Simulation summary

r2SCAN gives a cobalt-on-iron substitution (Co_Fe) (site 1 of 3) in Fe5Ge3 (space group C2/c, monoclinic) (1 out of 20) a density of states within about 0.4 eV of the Fermi level of 0.539 states/eV per atom, a spin polarisation near the Fermi level of -38.90 %, a net spin moment of the cell of 48.04 μB and a largest spin moment on one atom of 2.756 μB. PBEsol gives the neutral gallium vacancy (V_Ga) (site 1 of 8) in Mo8Ga40Ge (space group R-3, rhombohedral) (49-atom supercell) a computed gap between filled and empty levels of 0.000 eV.